Computed values

When monoclinic SrAlTaO5 (space group #15) is calculated with r2SCAN, the density is 5.87 g/cm³, the energy above competing phases is 9 meV/atom and the cohesive energy is 6.76 eV/atom.
We ran r2SCAN on hexagonal nickel antimonide and found that its shear modulus is 59 GPa and its Young's modulus is 153 GPa.
We ran r2SCAN on orthorhombic HfWSi (space group #62) and found that its logarithmic mean energy of the phonons that couple in r2SCAN is 18.4 meV and its product of λ and the phonons' mean square energy in r2SCAN is 172 meV².
We ran ensemble Monte Carlo (on r2SCAN's valleys corrected by HSE06) on trigonal InSnS3 (space group #162) (remark: with the atoms held under strain) and found that its mean velocity of electrons over their first 50 nm at 100 kV/cm is 2.48 10⁷ cm/s and its drift velocity of electrons at 100 kV/cm is 1.11 10⁷ cm/s.
When tetragonal Al2BiAs (space group #122) is calculated with Boltzmann equation in r2SCAN+rVV10, the share of the lattice thermal conductivity that is tunnelling between modes at 300 K by the Boltzmann equation in r2SCAN is 0.53 %, the ratio of the best direction's lattice thermal conductivity to the worst's at 300 K by the Boltzmann equation in r2SCAN is 1.19, the lattice thermal conductivity in its worst direction at 300 K by the Boltzmann equation in r2SCAN is 17.21 W/(m K), the mean width of the phonons, as a share of their frequency, at 300 K by the Boltzmann equation in r2SCAN is 0.35 % and the mean lattice thermal conductivity in r2SCAN with dispersion forces at 300 K is 19.36 W/(m K).
When tetragonal Ac2MgO2 (space group #139) is calculated with r2SCAN, the density is 6.03 g/cm³, the energy above competing phases is 33 meV/atom, the cohesive energy is 5.30 eV/atom and the states at Fermi level is 0.27 per eV per atom.
We ran r2SCAN on the (211) facet of tetragonal BeGeAs2 (space group #122) and found that its surface energy is 1.00 J/m2.
We ran Boltzmann equation in r2SCAN, with Cu's mass set to 300 on tetragonal CuInSiS4 (space group #82) (temperature: 300, mass of: Cu, mass: 300.0) and found that its mean lattice thermal conductivity at 300 K by the Boltzmann equation in r2SCAN, with one element's mass changed is 3.18 W/(m K), its lattice thermal conductivity in its best direction at 300 K by the Boltzmann equation in r2SCAN, with one element's mass changed is 3.54 W/(m K), its lattice thermal conductivity in its worst direction at 300 K by the Boltzmann equation in r2SCAN, with one element's mass changed is 3.00 W/(m K), its ratio of the best direction's lattice thermal conductivity to the worst's at 300 K by the Boltzmann equation in r2SCAN, with one element's mass changed is 1.18, its mean lattice thermal conductivity with one isotope of each element at 300 K by the Boltzmann equation in r2SCAN, with one element's mass changed is 3.21 W/(m K) and its mean width of the phonons, as a share of their frequency, at 300 K by the Boltzmann equation in r2SCAN, with one element's mass changed is 2.03 %.